Computed values

Crystal & Symmetry & System & Method & Remark & Surface energy per unit area [J/m^2] \\
\hline
AuCuSn2 & P-3m1, #164 & (10-10) face, 14.7 Å film & WC & - & 0.96 \\
fluorite-type CoSi2 & Fm-3m & (111) surface, 15.5 Å film & SevenNet-0 (machine-learned potential) & - & 0.86 \\
B1 AlN & - & (110) face, 10.0 Å film & DFT-PBEsol & - & 3.43 \\
ordered PbS0.6Se0.4 & Immm, #71 & (010) face, 6.1 Å film & DFT-PBE & - & 0.10 \\
ordered In0.4Ga0.6P & Imm2, #44 & (100) face, 8.0 Å film & PBE+D3(BJ) & doubtful: it includes the strain energy of another functional's geometry & 0.88 \\
NaCl-type LiH & - & (110) face, 7.0 Å film & rSCAN & doubtful: it includes the strain energy of another functional's geometry & 0.79 \\
Y2CoAgBi2 & R3m & (11-20) surface, 4.6 Å film & DFT-PBE & doubtful: it includes the strain energy of another functional's geometry & 0.83 \\
InAlO3 & P6_3/mmc, #194 & (10-10) face, 11.3 Å film & PBEsol+D3 & doubtful: it includes the strain energy of another functional's geometry & 1.43 \\
rock-salt BaSe & Fm-3m & (110) surface, 4.7 Å film & PBE+D3 & doubtful: it includes the strain energy of another functional's geometry & 0.58 \\
NbWO4 & Cmmm, #65 & (100) face, 14.0 Å film & DFT-r2SCAN & - & 1.51 \\
Ti2PtAu & P4/mmm, #123 & (110) face, 4.0 Å film & DFT-PBEsol & - & 1.99 \\
HfO2 & Pbca, #61 & (001) face, 10.1 Å film & DFT-r2SCAN & - & 1.97 \\
TiPdSi2 & Pmn2_1, #31 & (100) face, 7.8 Å film & rSCAN & doubtful: it includes the strain energy of another functional's geometry & 1.20 \\
CaAgGaSb2 & P3m1, #156 & (11-20) face, 6.8 Å film & DFT-PBEsol & - & 0.51 \\
Cs2ZrF6 & P-3m1, #164 & (10-10) face, 16.1 Å film & SevenNet-0+D3(BJ) (machine-learned potential) & - & 0.27 \\
rock-salt YS & - & (001) face, 21.8 Å film & DFT-r2SCAN & - & 0.67 \\